Calculated properties

formula & system & theory & remark & result \\
\hline
HCHO* → HCO* + H* step on the (0001) facet of Ru precovered with 1.3 DMPD per nm² & 1.59 nm² cell, dmpd: 2,4-dimethylpentadienyl & optB88-vdW//rev-vdW-DF2 & the same calculation in rev-vdW-DF2 missed its lab check on clean surfaces' barriers; any barrier to entering the layer is left out & transition-state energy relative to the gas-phase reactant -1.07 eV \\
thermal ALD of TiSi on Si-terminated TiSi(210) (axes b < c < a) from Ti(N(CH3)2)3Cp, then SiH3Cl & doses: 10 Pa for 2 s then 100 Pa for 10 s, with 5 s purges & a mean-field microkinetic model on RPBE//rev-vdW-DF2 (worse than guessing on published processes) & this model missed its lab check; the model has no sink for the precursor's carbon, so any that stays limits growth; no growth of TiSi; that may be false, as this functional puts deposition too far uphill & net number of Si atoms deposited per unit area per cycle at 100 °C 0.00 atoms/nm²; net number of Ti atoms deposited per unit area per cycle at 100 °C 0.00 atoms/nm²; net number of Si atoms deposited per unit area per cycle at 200 °C 0.00 atoms/nm²; net number of Ti atoms deposited per unit area per cycle at 200 °C 0.00 atoms/nm²; net number of Si atoms deposited per unit area per cycle at 300 °C 0.00 atoms/nm²; net number of Ti atoms deposited per unit area per cycle at 300 °C 0.00 atoms/nm² \\